[transition-state theory on rev-vdW-DF2//r²SCAN+rVV10] (101) surface of α-cristobalite SiO2 with 4.9 single Si-OH groups per nm², reaction O-H* + Mo(PhEt)2 → O-Mo(PhEt)(PhEt·H)* (Mo(PhEt)2 = bis(ethylbenzene)molybdenum), 1.63 nm² supercell, gas pressure 10 Pa (remark: this method missed its lab check on sticking probabilities; a lower path may exist; the product can fall back, so it assumes a further step that takes 1 s): log10(r_net / s⁻¹) per site at 150 °C, competing reactions neglected = -10.9, log10(r_net / s⁻¹) per site at 250 °C, competing reactions neglected = -11.8, log10(r_net / s⁻¹) per site at 350 °C, competing reactions neglected = -12.4, log10(r_net / s⁻¹) per site at 450 °C, competing reactions neglected = -12.8
[transition-state theory on r²SCAN+rVV10] clean TiN (100) facet, reaction C2H5S2* → C2H4S + S* + H* at a full inhibitor layer of 1,2-ethanedithiol (bound by ethanedithiol → C2H5S2* + ½ H2; 3.4 per nm²), 1.78 nm² of surface per supercell (remark: this method missed its lab check on layers' densities and losses; faster ways of decomposing weren't searched; with estimated vibrations): log10(r_net / s⁻¹) per site at 150 °C, competing reactions neglected = -13.3, log10(r_net / s⁻¹) per site at 250 °C, competing reactions neglected = -7.8, log10(r_net / s⁻¹) per site at 350 °C, competing reactions neglected = -4.1, log10(r_net / s⁻¹) per site at 450 °C, competing reactions neglected = -1.5
[transition-state theory on optB88-vdW//r²SCAN+rVV10] Si0.5Ge0.5(100) with Si–Ge dimers each carrying OH on the Si and H on the Ge, the OH alternating sides along the row, reaction O-[C3H9Si]* + Ru(EtCp)2 → O-Ru(EtCp)* + [C3H9Si]EtCp (Ru(EtCp)2 = bis(ethylcyclopentadienyl)ruthenium) at a full inhibitor layer of (dimethylamino)trimethylsilane (bound by SiMe3(NMe2) + H* → SiC3H9* + C2H7N; 3.3 per nm²), less one molecule per cell,, 1.22 nm² supercell, gas pressure 10 Pa (remark: not checked against measurements; from a constrained structure, not a true saddle; one random arrangement of the alloy; the final products' energy is unknown; with estimated vibrations): log10(r_net / s⁻¹) per site at 150 °C, competing reactions neglected = -50.7, log10(r_net / s⁻¹) per site at 250 °C, competing reactions neglected = -41.3, log10(r_net / s⁻¹) per site at 350 °C, competing reactions neglected = -35.0
[transition-state theory on r²SCAN+rVV10] bare Ru(0001), reaction C2H5S* → C2H5* + S* at a full inhibitor layer of diethyl sulfide (bound by Et2S → C2H5S* + C2H5*; 2.5 per nm²), 1.57 nm² cell (remark: this method missed its lab check on layers' densities and losses; the loss may only thin the layer; the product can fall back, so it assumes a further step that takes 1 s; the products may lie far above their lowest places; with estimated vibrations): log10(r_net / s⁻¹) per site at 150 °C, competing reactions neglected = 5.4, log10(r_net / s⁻¹) per site at 250 °C, competing reactions neglected = 4.3, log10(r_net / s⁻¹) per site at 350 °C, competing reactions neglected = 3.6, log10(r_net / s⁻¹) per site at 450 °C, competing reactions neglected = 3.1
[transition-state theory on rev-vdW-DF2//r²SCAN+rVV10] Cu2O(100) with 5.6 bridging OH per nm² (a model of copper's native oxide), carrying the product of Ru(C6H6)(chd) → C12H13Ru* + H* (by C-H scission, and then H2O leaves to the gas, taking the surface's OH with it), reaction Ru(chd)(C6H5)* + H2 → RuH(C6H5)(chd·H)*, 1.43 nm² supercell, gas pressure 10 Pa (remark: not checked against measurements; a barrierless path may exist; a lower path may exist; the precursor's own reaction is doubtful; the product can fall back, so it assumes a further step that takes 1 s; with estimated vibrations): log10(r_net / s⁻¹) per site at 150 °C, competing reactions neglected = -14.5, log10(r_net / s⁻¹) per site at 250 °C, competing reactions neglected = -11.0, log10(r_net / s⁻¹) per site at 350 °C, competing reactions neglected = -8.9, log10(r_net / s⁻¹) per site at 450 °C, competing reactions neglected = -8.8
[transition-state theory on r²SCAN+rVV10] clean W(110), reaction Zr(NMe2)4 → C8H23N4Zr* + H* (by C-H scission; Zr(NMe2)4 = tetrakis(dimethylamido)zirconium) at a full inhibitor layer of aniline (bound by aniline → C6H6N* + ½ H2; 2.7 per nm²), less one molecule per cell,, 1.48 nm² supercell, gas pressure 10 Pa (remark: not checked against measurements; assumes that the H is carried off; its electronic state is in doubt; with estimated vibrations): log10(r_net / s⁻¹) per site at 150 °C, competing reactions neglected = -0.9, log10(r_net / s⁻¹) per site at 250 °C, competing reactions neglected = -2.1, log10(r_net / s⁻¹) per site at 350 °C, competing reactions neglected = -2.9
[transition-state theory on rev-vdW-DF2//r²SCAN+rVV10] silicon (100)-(2×1) surface in which every dimer carries one NH2 group and one hydrogen atom (NH2 always on the same side of the row), reaction Si-H* + HfCl4 → Si-HfCl3* + HCl, 1.18 nm² supercell, gas pressure 10 Pa (remark: this method missed its lab check on sticking probabilities; with estimated vibrations): log10(r_net / s⁻¹) per site at 150 °C, competing reactions neglected = -9.9, log10(r_net / s⁻¹) per site at 250 °C, competing reactions neglected = -5.5, log10(r_net / s⁻¹) per site at 350 °C, competing reactions neglected = -4.3, log10(r_net / s⁻¹) per site at 450 °C, competing reactions neglected = -3.7
[transition-state theory on ωB97M-V//r²SCAN+rVV10] amorphous HfO2 with 6.7 OH/nm², reaction O-H* + GaMe3 → O-GaMe2* + CH4 (GaMe3 = trimethylgallium) at a full inhibitor layer of butanethiol (bound by BuSH + OH* → C4H9S* + H2O; 3.3 per nm²), 1.19 nm² supercell, gas pressure 10 Pa (remark: not checked against measurements; one patch of a glass that a learned potential made; with estimated vibrations): log10(r_net / s⁻¹) per site at 150 °C, competing reactions neglected = -5.7, log10(r_net / s⁻¹) per site at 250 °C, competing reactions neglected = -5.2, log10(r_net / s⁻¹) per site at 350 °C, competing reactions neglected = -4.8
[transition-state theory on ωB97M-V//r²SCAN+rVV10] amorphous Si3N4 with 4.3 NH2 and 4.3 NH per 100 Å² of surface, reaction [C8H17O3P]H* + Ru(EtCp)2 → [C8H17O3P]Ru(EtCp)* + EtCpH (Ru(EtCp)2 = bis(ethylcyclopentadienyl)ruthenium) at a full inhibitor layer of octylphosphonic acid (bound by OctPO3H2 + NH2* → PC8H18O3* + NH3; 4.3 per nm²), less one molecule per cell,, 1.16 nm² supercell, gas pressure 10 Pa (remark: not checked against measurements; from a constrained structure, not a true saddle; its edge-sharing tetrahedra may be unusually reactive; one patch of a glass that a learned potential made; the product can fall back, so it assumes a further step that takes 1 s; the reference layer relaxed to a lower form; the separated products may be too high; the slab has a lower form; with estimated vibrations): log10(r_net / s⁻¹) per site at 150 °C, competing reactions neglected = -24.8, log10(r_net / s⁻¹) per site at 250 °C, competing reactions neglected = -22.6, log10(r_net / s⁻¹) per site at 350 °C, competing reactions neglected = -18.7
[transition-state theory on r²SCAN+rVV10] clean Cu(111), reaction [C2H2N3]* + Ru(tmm)(CO)3 → [C2H2N3]Ru(tmm)(CO)2* + CO (Ru(tmm)(CO)3 = tricarbonyl(trimethylenemethane)ruthenium) at a full inhibitor layer of 1,2,4-triazole (bound by triazole → C2H2N3* + ½ H2; 5.4 per nm²), 1.48 nm² supercell, gas pressure 10 Pa (remark: not checked against measurements; an unconfirmed saddle; with estimated vibrations): log10(r_net / s⁻¹) per site at 150 °C, competing reactions neglected = -12.3, log10(r_net / s⁻¹) per site at 250 °C, competing reactions neglected = -10.1, log10(r_net / s⁻¹) per site at 350 °C, competing reactions neglected = -8.6
[transition-state theory on HSE06-D3(BJ)//r²SCAN+rVV10] a-TiO2 with 4.1 OH nm⁻², bearing O-Ru(C5H5)(CO)2* from O-H* + CpRu(CO)2Et → O-Ru(C5H5)(CO)2* + C2H6, reaction Ru(C5H5)(CO)2* + H2 → RuH(C5H5)(CO)2* + H* (with that H on an atom that held the fragment), 1.46 nm² supercell, gas pressure 10 Pa (remark: not checked against measurements; a by-product's leaving isn't counted; a product has no bond to the surface, and might desorb; one patch of a glass that a learned potential made; other bonds change too; the product can fall back, so it assumes a further step that takes 1 s): log10(r_net / s⁻¹) per site at 150 °C, competing reactions neglected = -11.5, log10(r_net / s⁻¹) per site at 250 °C, competing reactions neglected = -8.6, log10(r_net / s⁻¹) per site at 350 °C, competing reactions neglected = -6.7, log10(r_net / s⁻¹) per site at 450 °C, competing reactions neglected = -5.8
[transition-state theory on r²SCAN+rVV10] amorphous Al2O3 with 7.2 OH/nm², reaction O-H* + MoO2Cl2 → O-MoO2Cl* + HCl at a full inhibitor layer of (dimethylamino)dimethyl(3,3,3-trifluoropropyl)silane (bound by SiMe2(C2H4CF3)(NMe2) + H* → SiC5H10F3* + C2H7N; 1.8 per nm²), 1.11 nm² supercell, gas pressure 10 Pa (remark: not checked against measurements; from a constrained structure, not a true saddle; one patch of a glass that a learned potential made; the separated products may be too high; the slab has a lower form; with estimated vibrations): log10(r_net / s⁻¹) per site at 250 °C, competing reactions neglected = -5.8, log10(r_net / s⁻¹) per site at 400 °C, competing reactions neglected = -5.0, log10(r_net / s⁻¹) per site at 550 °C, competing reactions neglected = -4.4